Simulation summary

Task: estimate the DFT-r2SCAN result for Nb6VGa in Pm-3.
Answer: n(Nb 4d) per atom summed over filled states 4.3, barycentre of the filled part of the Nb 4d band referenced to the Fermi energy -1.78 eV, n(V 3d) per atom summed over filled states 3.7, barycentre of the filled part of the V 3d band referenced to the Fermi energy -1.26 eV, n(Ga 4s) per atom summed over filled states 1.0 and barycentre of the filled part of the Ga 4s band referenced to the Fermi energy -6.99 eV

Task: estimate the DFT-r2SCAN result for AgMnAtO6 in P312.
Answer: silver site moment 0.06 μ_B and manganese site moment 2.43 μ_B

Task: estimate the DFT-r2SCAN result for the 119Sn Mössbauer parameters of SrAg2InSn in Imm2.
Answer: isomeric shift of Sn referred to CaSnO3 or SnO2 1.93 mm/s, Mössbauer quadrupole splitting of tin -0.49 mm/s, main component Vzz of the EFG tensor at Sn 5.84 ×10²¹ V/m² and electric field gradient asymmetry η at the tin nucleus 0.20

Q: What does DFT-r2SCAN give for La2Rh4PdGe3 in P-4m2?
A: The n(Pd 4d) per atom summed over filled states is 9.3, the barycentre of the filled part of the Pd 4d band referenced to the Fermi energy is -3.02 eV, the n(Ge 4s) per atom summed over filled states is 1.4, the barycentre of the filled part of the Ge 4s band referenced to the Fermi energy is -9.21 eV, the n(Ge 4p) per atom summed over filled states is 2.7 and the barycentre of the filled part of the Ge 4p band referenced to the Fermi energy is -3.53 eV.

Task: estimate the r2SCAN+rVV10 result for RbLuS2 in R-3m.
Answer: modulus of rigidity 33.0 GPa, elastic modulus (E) 81.5 GPa, Poisson ratio 0.24, density 5.25 g/cm3, modulus of hydrostatic compression 51.4 GPa and universal anisotropy factor AU 0.58

Q: What does DFT-r2SCAN give for SrRuPdGe2 in I-4m2?
A: The Bader partial charge averaged over Sr sites is 1.40 e, the Bader partial charge averaged over Ru sites is -0.45 e, the Bader partial charge averaged over Pd sites is -0.59 e and the Bader partial charge averaged over Ge sites is -0.19 e.

Q: What does r2SCAN shifted to the HSE06 gap give for Na3O(OH) in Ima2?
A: The long-wavelength index of refraction is 1.58, the high-frequency dielectric constant ε∞ is 2.49, the 589 nm refractive index is 1.65, the optical anisotropy Δn in the long-wavelength limit is 0.036, the birefringence (λ = 589 nm) is 0.040 and the νd is 7.9.

Task: estimate the r2SCAN+rVV10 result for ordered PbI1.75Br0.25 in P3m1.
Answer: Br 4p-band center vs. VBM (occupied states) -2.14 eV